DFT results

Calculations on B2 NiAl (space group Pm-3m) (+2% uniaxial strain along [111]) with EAM (force field) yield a total energy per atom referenced to zero strain of 3.831 meV per atom and a σ_uniaxial (tensile > 0) of 5.264 GPa. Calculations on MnPt5Ni6 (space group P4/mmm) (+2% biaxial strain in the (001) plane) with PET-OMat-S (machine-learned potential) yield a total energy per atom referenced to zero strain of 6.669 meV per atom and a mean in-plane normal stress in the tension-positive convention of 3.771 GPa. With GGA-PBE, we obtain for orthorhombic W2ReO9 (space group Cmmm) (under uniaxial strain of +1.5% in the [100] direction) a total energy per atom referenced to zero strain of 2.032 meV per atom and a σ_uniaxial (tensile > 0) of 3.314 GPa. Calculations on K2Te (space group Fm-3m) (+5.4% shear strain between [001] and [110]) with GGA-PBE yield a total energy per atom referenced to zero strain of 2.754 meV per atom and a shearing stress of 0.350 GPa. With GGA-PBEsol, we obtain for trigonal Hg2Cd2S3Se (space group P3m1) ((11-20) in-plane biaxial strain of -1.5%, no out-of-plane cell relaxation) a total energy per atom referenced to zero strain of 5.212 meV per atom and a mean in-plane normal stress in the tension-positive convention of -2.030 GPa. With PET-MAD-S 1.6 (machine-learned potential), we obtain for Al2AsSb (space group P-4m2) (-2% uniaxial strain along [110]) a total energy per atom referenced to zero strain of 1.838 meV per atom and a σ_uniaxial (tensile > 0) of -1.122 GPa. With EAM (force field), we obtain for orthorhombic TiMoCoAl (space group Pmmm) ((010)-plane biaxial strain: -3%) (remark: doubtful: it relaxed to a cell whose proportions differ from the given one's by over 8%) a total energy per atom referenced to zero strain of 20.45 meV per atom and a mean in-plane normal stress in the tension-positive convention of -7.456 GPa. Calculations on spinel CdIn2O4 (space group Fd-3m) (+2.4% biaxial strain in the (001) plane, other dimensions held) with PET-MAD-S 1.6 (machine-learned potential) yield a total energy per atom referenced to zero strain of 14.51 meV per atom and a mean in-plane normal stress in the tension-positive convention of 6.643 GPa.